Simulation summary

According to rev-vdW-DF2, V_Pd[0] (8-fold site) in HfTi3Pd2 intermetallic (P4mm) (24-atom cell) has a density of states within about 0.4 eV of the Fermi level of 0.864 states/eV per atom. At the r2SCAN-L level, Ag_Ru in YRuGa5 intermetallic (P4/mmm) (1 in 4) shows a density of states within about 0.4 eV of the Fermi level of 0.331 states/eV per atom. At the r2SCAN meta-GGA level, V_Ti[0] (8-fold site) in Ti3Bi intermetallic (C2) (32-atom cell) shows a density of states within about 0.4 eV of the Fermi level of 1.018 states/eV per atom. At the r2SCAN+rVV10 level, La2IrNi4Sb3 (lanthanum iridium nickel antimonide) (P-4m2) shows a density of states within about 0.4 eV of the Fermi level of 0.874 states/eV per atom.